DFT results

At the HSE06+D3 level, triclinic C18H22Al2O4Se2 in No. 2 (under 1 GPa) shows a calculated lowest direct bandgap of 4.779 eV.
According to LAK, rhombohedral Zr3N4 in No. 166 (remark: doubtful: it includes the strain energy of another functional's geometry) has an E_form of -1.72 eV/atom.
At the PET-MAD-S 1.6 (machine-learned potential) level, Zn3Hg2S4Te in Imm2 (+1.6% biaxial strain in the (001) plane) shows an E(ε) − E(0) of 2.321 meV per atom and a ⟨σ∥⟩ (tension positive) of 0.954 GPa.
According to GGA-PBEsol, orthorhombic CrAu2 in No. 62 has an average volume per atom of 16.1 Å³ per atom.